First-principles data

Calculations on the reaction [C2H6N]* + MoCl5 → Cl* + [C2H6N]MoCl4 at a full inhibitor layer of (dimethylamino)trimethylsilane (bound by SiMe3(NMe2) → SiC3H9* + C2H6N*; 0.7 per nm²) on dried amorphous SiO<sub>2</sub> surface exposing strained Si sites (free OH density 1.4 nm⁻²) (1.45 nm² cell) with rev-vdW-DF2//r²SCAN+rVV10 (remark: not checked against measurements; one patch of a glass that a learned potential made; the slab has a lower form) yield an energy of the transition state with respect to the separated reactants of 0.74 eV, an activation barrier from the adsorbed state of 1.57 eV, a reaction energy with the products still adsorbed, referenced to the separated reactants of -0.74 eV and an E(separated products) − E(separated reactants) of -0.24 eV.